formula	symmetry	system	method	result
ZrNbFe4Sn2	#123	(1 1 3) facet	r2SCAN+rVV10	γ_surf 1.97 J/m^2
AgBi3	#64	-	r2SCAN+rVV10	formation energy per atom 0.16 eV per atom